Calculated properties

Sc4Ru3Ga [R-3m], (10-10) surface, 6.5 Å film | r2SCAN | surface formation energy: 2.0 J/m^2
Sr3SeTe2 [Immm], (100) surface, 9.1 Å film | HSE06 | surface formation energy: 0.6 J/m^2
rhombohedral intermetallic CoPdNi2 [R3m], (11-20) facet, 6.4 Å thick | HSE06 (remark: doubtful: it includes the strain energy of another functional's geometry) | surface formation energy: 1.2 J/m^2
mu-Ni7Ta6, (10-11) facet, 4.1 Å thick | PBEsol | surface formation energy: 3.0 J/m^2